Computed values

RPBE gives CoF3 in R-3c a density of states within about 0.2 eV of the Fermi level of 1.087 states/eV per atom, a spin polarisation near the Fermi level of -81.44 % and a largest spin moment on one atom of 3.082 μB. When it is measured, the ordered moment is 4.4 μB (for Co, 4.2 K).